r2SCAN+rVV10 gives Ca[B(OH)$_{4}$]$_{2}$·2H$_{2}$O [No. 13] a B quadrupolar coupling magnitude of 0.190 MHz and a highest ν$_{NQR}$(B) of 0.104 MHz.